* (110)-oriented ZrPtSi surface (space group F4̄3m), film thickness 10.7 Å: HSE06@PBE (remark: doubtful: the step to a band edge, which was taken from another method's bands, may not hold here) calculated band gap 0.33 eV